* TiMo5PtAl in Pmm2, No. 25, neutral Ti antisite on the Al site, 32 atoms/cell: hybrid DFT (HSE06) density of states within about 0.4 eV of the Fermi level 0.694 states/eV per atom
* LaIrSiN in P4/nmm, Pb substituting for Ir, 1 in 8: DFT (PBEsol) density of states within about 0.4 eV of the Fermi level 0.349 states/eV per atom
* HfCuGaAl in Pmmm, No. 47, Au at the Ga position, substituted fraction x = 1/8: r²SCAN+SOC density of states within about 0.4 eV of the Fermi level 0.376 states/eV per atom
* Nb4MoCN4 in P3m1, neutral Nb vacancy (site 1 of 4), 40-atom cell: DFT (r2SCAN) density of states within about 0.4 eV of the Fermi level 0.176 states/eV per atom
* PdAu14In in Amm2, No. 38: r²SCAN+SOC density of states within about 0.4 eV of the Fermi level 0.287 states/eV per atom
* Ti5Co6Cu in C2/m: DFT (r2SCAN) density of states within about 0.4 eV of the Fermi level 0.845 states/eV per atom
* Sc3Hf2ZrN6 in C2/m, No. 12: DFT (r2SCAN) density of states within about 0.4 eV of the Fermi level 0.238 states/eV per atom
* Mg8Ag2In in Imm2, No. 44, Sn at the In position, substituted fraction x = 1/4: DFT-LDA density of states within about 0.4 eV of the Fermi level 0.315 states/eV per atom
* BaLaFeO4 in I4mm, No. 107: DFT (PBEsol) density of states within about 0.4 eV of the Fermi level 0.294 states/eV per atom, spin polarisation near the Fermi level -52.78 %, largest spin moment on one atom 2.772 μB
* Hf2TaPt9 in P4/mmm, No. 123, Zr at the Hf position, substituted fraction x = 1/4: vdW-DF3-opt1 density of states within about 0.4 eV of the Fermi level 0.666 states/eV per atom
* Ca3Rh in Pnma, No. 62: DFT (PBEsol) density of states within about 0.4 eV of the Fermi level 0.560 states/eV per atom
* Fe3In in P63/mmc, No. 194, neutral Fe antisite on the In site, 24 atoms/cell: MS1 density of states within about 0.4 eV of the Fermi level 0.632 states/eV per atom, spin polarisation near the Fermi level -36.87 %, net spin moment of the cell 50.46 μB, largest spin moment on one atom 2.983 μB